Tl₂CSe₃ (C2/c) / mBEEF (remark: doubtful: it includes the strain energy of another functional's geometry) / energy of formation: 0.05 eV per atom